First-principles data

Formula; Space group; System; Theory; Remark; Result; measured
C4H12Br4CuN2; C2/c; at 6 GPa; PBEsol+D3(BJ); -; largest local spin magnetic moment μ_spin 0.404 μB; -
Cr3Pd; Pm-3n; on the lattice of V3Pd; r2SCAN+SOC; -; "largest local spin magnetic moment μ_spin 1.238 μB; maximum absolute m_orb over all atomic sites 0.019 μB"; -
Ag3VF7; Cm; on the lattice of Ag3MnF7; DFT-r2SCAN; -; largest local spin magnetic moment μ_spin 0.868 μB; -
MnS2; P63mc; spins up-down-up-down; MS-PBEl; -; "largest local spin magnetic moment μ_spin 2.961 μB; energy relative to the ferromagnetically initialized state 0.367 meV per Mn atom"; MnS2 (pyrite, Pa-3): ordered moment 5 μB (for Mn)
LiAgVF6; P312; -; OFR2; -; largest local spin magnetic moment μ_spin 1.075 μB; -
MgVO2; C2/m; -; DFT-PBEsol; doubtful: differences from other cells or methods may come from unequal k-meshes, smearings or other settings; largest local spin magnetic moment μ_spin 1.955 μB; -
Ba4HfSn2RuO12; R-3m; -; BEEF-vdW; -; largest local spin magnetic moment μ_spin 1.415 μB; -
GdSH; P4/nmm; at 2 GPa; DFT-HSE06; -; largest local spin magnetic moment μ_spin 6.863 μB; -
Li2GaMnSe4; P2/m; spins ferromagnetic; DFT-HSE06; -; largest local spin magnetic moment μ_spin 4.116 μB; -
C14H10Br4FeS9; P-1; -; BEEF-vdW; -; largest local spin magnetic moment μ_spin 3.681 μB; -
RuInF6; R-3m; -; HISS; not the ground state; largest local spin magnetic moment μ_spin 1.964 μB; -
MgV2O5; Cmcm; +2.25% shear strain between [001] and [100]; DFT-r2SCAN; -; "largest local spin magnetic moment μ_spin 1.024 μB; strain energy 1.780 meV atom⁻¹; shear stress 1.984 GPa"; -